DFT results

| Formula | Symmetry | Method | Remark | Hole mass (harmonic mean over directions) [m_e] |
|---|---|---|---|---|
| diindium pentatelluride(I) | - | r2SCAN+rVV10 | doubtful | 0.374 |
| Zn2GaPN4 | I-4, no. 82 | DFT-r2SCAN | - | 1.010 |
| LaAlS2 | Pmn21, no. 31 | DFT-r2SCAN | doubtful | 0.690 |
| In4AlP4As | I-4m2, no. 119 | DFT-r2SCAN | - | 0.199 |